Computed values

[r²SCAN] Ga5Ge2 (space group Cmmm): ρ_calc = 5.98 g/cc, signed distance to the hull of all other phases (positive above) = 176 meV atom⁻¹, cohesive energy = 2.96 eV/atom, electronic density of states at the Fermi level N(E_F) = 0.36 per eV per atom